{"compound": "Ge-doped BP (F-43m, 3.12% of P sites substituted, 1.3×10²¹ cm⁻³)", "system": "periodic array of neutral dopants, at the undoped r2SCAN lattice, no spin-orbit coupling", "method": "LAK on r2SCAN geometries", "remark": "not checked against measurements", "v_doped/v_undoped (band velocity at the Fermi surface, supercell folding corrected)": 0.96, "unfolded-band spectral weight at kF [%]": 83, "relative Ge weight in the band's Fermi-surface states [%]": 7.9, "band weight on replaced host atom (undoped, at FS) [%]": 1.8}
{"compound": "Te-substituted AlAs (F-43m, 3.12% Te occupancy on the As site, 6.8×10²⁰ cm⁻³)", "system": "periodic array of neutral dopants, at the undoped r2SCAN lattice, no spin-orbit coupling", "method": "TASK on r2SCAN geometries", "remark": "not checked against measurements", "v_doped/v_undoped (band velocity at the Fermi surface, supercell folding corrected)": 1.02, "unfolded-band spectral weight at kF [%]": 91, "relative Te weight in the band's Fermi-surface states [%]": 3.4, "band weight on replaced host atom (undoped, at FS) [%]": 1.4}
{"compound": "InAlP2 (P-4m2) with Te on 1.56% of the P sites (3.4×10²⁰ cm⁻³)", "system": "ordered alloy, periodic array of neutral dopants, at the undoped r2SCAN lattice, no spin-orbit coupling", "method": "DFT (r2SCAN)", "remark": "not checked against measurements", "v_doped/v_undoped (band velocity at the Fermi surface, supercell folding corrected)": 0.99, "unfolded-band spectral weight at kF [%]": 95, "relative Te weight in the band's Fermi-surface states [%]": 1.4, "band weight on replaced host atom (undoped, at FS) [%]": 0.6}
{"compound": "2H-MoS₂ (P63/mmc) substitutionally doped with tantalum to 5.8×10²⁰ cm⁻³ (3.12% of the molybdenum sites)", "system": "bulk layered crystal, periodic array of neutral dopants, at the undoped r2SCAN+rVV10 lattice, no spin-orbit coupling", "method": "r2SCAN on r2SCAN+rVV10 geometries", "remark": "not checked against measurements", "v_doped/v_undoped (band velocity at the Fermi surface, supercell folding corrected)": 0.98, "unfolded-band spectral weight at kF [%]": 85, "relative Ta weight in the band's Fermi-surface states [%]": 4.1, "band weight on replaced host atom (undoped, at FS) [%]": 2.1}
{"compound": "Be-doped SiGe (F-43m, 6.25% of Ge sites substituted, 1.5×10²¹ cm⁻³)", "system": "ordered alloy, periodic array of neutral dopants, at the undoped r2SCAN lattice, no spin-orbit coupling", "method": "LAK on r2SCAN geometries", "remark": "not checked against measurements", "v_doped/v_undoped (band velocity at the Fermi surface, supercell folding corrected)": 0.98, "unfolded-band spectral weight at kF [%]": 81, "relative Be weight in the band's Fermi-surface states [%]": 4.0, "band weight on replaced host atom (undoped, at FS) [%]": 3.6}
{"compound": "3C-SiC (F-43m) with S on 3.12% of the C sites (1.5×10²¹ cm⁻³)", "system": "periodic array of neutral dopants, at the undoped r2SCAN lattice, no spin-orbit coupling", "method": "HSE06 on r2SCAN geometries", "remark": "not checked against measurements; the mass is rough, as the band is strongly mixed", "v_doped/v_undoped (band velocity at the Fermi surface, supercell folding corrected)": 1.04}
{"compound": "MgZnO₂ (Pmc21) with 6.25% of the Mg sites occupied by Ga (1.3×10²¹ cm⁻³)", "system": "ordered alloy, periodic array of neutral dopants, at the undoped r2SCAN lattice, no spin-orbit coupling", "method": "HSE06 on r2SCAN geometries", "remark": "not checked against measurements", "v_doped/v_undoped (band velocity at the Fermi surface, supercell folding corrected)": 1.02, "unfolded-band spectral weight at kF [%]": 95, "relative Ga weight in the band's Fermi-surface states [%]": 4.5, "band weight on replaced host atom (undoped, at FS) [%]": 0.6}
{"compound": "Zn₂SnO₄ (P₄₁₂₂) with Ge at 1.5×10²¹ cm⁻³ on 12.5% of Sn sites", "system": "periodic array of neutral dopants, at the undoped r2SCAN lattice, no spin-orbit coupling", "method": "DFT (r2SCAN)", "remark": "not checked against measurements", "CB velocity ratio (doped/undoped, corrected for zone folding, at the EF expected for 1 e⁻ per dopant)": 1, "Bloch spectral weight of the unfolded CB where EF would lie if each dopant donated one electron [%]": 99, "fraction of conduction-band weight on germanium at the level one electron per dopant would fill to [%]": 2.0, "fraction of the conduction band on the replaced host atom prior to doping, at the filling level for one electron per dopant [%]": 2.7}